{"compound": "a-InGaZnO4 at a low density of 5.24 g/cm³", "system": "O atom (bonded to 3 In and 1 Zn; 3.21 Å from the defect) at an O vacancy (charge 0; the missing O was bonded to 2 In and 1 Zn; nearest metals In at 1.6 Å, In at 1.7 Å, Zn at 2.2 Å, Ga at 3.2 Å and Zn at 3.3 Å)", "method": "LAK on r2SCAN geometries", "remark": "such values missed their lab check; a learned potential made the glass", "C_Q (e²qQ/h) of ¹⁷O [MHz]": 2.02}